According to PBEsol, Pt4Pd3Co2 (C2/m) (same cell size and shape as Co2Pd3Ni4) has a magnetic moment of 0.6 μB/atom.
At the HSE06 level, CrBaF6 (R-3m) (FM spin arrangement) shows a magnetic moment of 0.2 μB/atom.
According to v2-sregTM, IrBaSiO6 (P312) (applied [0001]–[11-20] shear of +4.5%) has a magnetic moment of 0.3 μB/atom.
According to r2SCAN, MoCs2I6 (P-3m1) (same cell size and shape as Cs2UI6) has a magnetic moment of 0.2 μB/atom.
At the r2SCAN level, RhCoNaF6 (P312) (same cell size and shape as AgCoRhF6) shows a magnetic moment of 0.3 μB/atom.
At the LDA+U level, alpha-MnMoO4-type CrVO4 (C2/m) shows a magnetic moment of 0.5 μB/atom.
According to r2SCAN, NiCo3Pt (R3m) (uniaxially strained by +0.75% along [010]) has a magnetic moment of 1.3 μB/atom.
At the r2SCAN level, IrMn2O4 (Imma) (Imma site ordering, fraction of unlike pairs = 46%) (remark: not the ground state) shows a magnetic moment of 1.3 μB/atom.